Simulation summary

At the HSE06 level, H interstitial in amorphous In-Si-O (In:Si = 14:1) (realization no. 6 of the 152-atom cell, electron chemical potential at the CBM, atomic reference ½H2) (remark: a learned potential made the glass; not checked against measurements) shows a minimum formation energy among the sites for charge +1 of -1.70 eV and an energy of formation at the most favourable site (charge -1, only the hydride included at -1) of 1.33 eV.
At the HISS level, an O vacancy in amorphous In-Ga-Zn oxide (In:Ga:Zn = 3:1:1) (168-atom sample no. 4, Fermi level at the conduction band minimum, against ½O2) (remark: a learned potential made the glass; not checked against measurements) shows a minimum formation energy among the sites for charge +2 of 2.61 eV.
At the DD-PBE0 level, H interstitial in amorphous Sn-Zn-O (Sn:Zn = 1:2) (realization no. 3 of the 154-atom cell, electron chemical potential at the CBM, atomic reference ½H2) (remark: a learned potential made the glass; not checked against measurements) shows a minimum formation energy among the sites for charge +1 of -0.64 eV and an energy of formation at the most favourable site (charge -1, only the hydride included at -1) of 0.18 eV.
At the DD-PBE0 level, interstitial H in amorphous InGaZnO4 of low density (5.53 g/cm³) (168-atom sample no. 3, Fermi level at the conduction band minimum, against ½H2) (remark: a learned potential made the glass; not checked against measurements) shows a minimum formation energy among the sites for charge +1 of -0.62 eV.
At the HSE06 level, H interstitial in amorphous In-Zn-O (In:Zn = 1:2) (realization no. 2 of the 156-atom cell, electron chemical potential at the CBM, atomic reference ½H2) (remark: a learned potential made the glass; not checked against measurements; includes a lasting rearrangement of the glass) shows a ΔE_f of OH adjacent to two trapped electrons at its lowest-energy site (q = -1) of 0.11 eV.
At the DD-PBE0 level, interstitial H in amorphous In-Ge oxide (In:Ge = 5:1) (155-atom sample no. 2, Fermi level at the conduction band minimum, against ½H2) (remark: a learned potential made the glass; not checked against measurements) shows an energy of formation at the most favourable site (charge -1, only the hydride included at -1) of 0.83 eV.
According to r2SCAN, H interstitial in 3:1:2 (In:Sn:Zn) amorphous In-Sn-Zn oxide (realization no. 3 of the 145-atom cell, electron chemical potential at the CBM, atomic reference ½H2) (remark: a learned potential made the glass; not checked against measurements; the trap may ionise in a larger cell) has a ΔE_f of OH adjacent to two trapped electrons at its lowest-energy site (q = -1) of 0.59 eV.
At the HISS level, H interstitial in amorphous In-W-O (In:W = 14:1) (realization no. 4 of the 156-atom cell, electron chemical potential at the CBM, atomic reference ½H2) (remark: a learned potential made the glass; not checked against measurements; corrected for the glass's own relaxation) shows an energy of formation at the most favourable site (charge -1, only the hydride included at -1) of 0.33 eV.
According to HISS, interstitial H in amorphous In-Sn oxide (In:Sn = 9:1) (153-atom sample no. 3, Fermi level at the conduction band minimum, against ½H2) (remark: a learned potential made the glass; not checked against measurements) has a minimum formation energy among the sites for charge +1 of -1.15 eV and an energy of formation at the most favourable site (charge -1, only the hydride included at -1) of 0.79 eV.
According to HSE06 (relaxed in HSE06), H interstitial in 3:1:2 (In:Si:Zn) amorphous In-Si-Zn oxide (realization no. 1 of the 145-atom cell, electron chemical potential at the CBM, atomic reference ½H2) (remark: a learned potential made the glass; not checked against measurements) has a minimum formation energy among the sites for charge +1 of -1.03 eV and an energy of formation at the most favourable site (charge -1, only the hydride included at -1) of 0.89 eV.
At the r2SCAN level, H interstitial in amorphous In-Si-O (In:Si = 5:1) (realization no. 6 of the 155-atom cell, electron chemical potential at the CBM, atomic reference ½H2) (remark: a learned potential made the glass; not checked against measurements; includes a lasting rearrangement of the glass) shows a ΔE_f of OH adjacent to two trapped electrons at its lowest-energy site (q = -1) of -0.15 eV.
At the HISS level, V_O defect in amorphous Ga-Zn oxide, Ga/Zn = 1/2 (realization no. 3 of the 156-atom cell, electron chemical potential at the CBM, atomic reference ½O2) (remark: a learned potential made the glass; not checked against measurements; corrected for the glass's own relaxation) shows a minimum formation energy among the sites for charge +2 of 4.22 eV.
At the HSE06 level, interstitial H in amorphous In-W-Zn oxide (In:W:Zn = 3:1:2) (155-atom sample no. 6, Fermi level at the conduction band minimum, against ½H2) (remark: a learned potential made the glass; not checked against measurements) shows a minimum formation energy among the sites for charge +1 of -0.60 eV and an energy of formation at the most favourable site (charge -1, only the hydride included at -1) of -0.30 eV.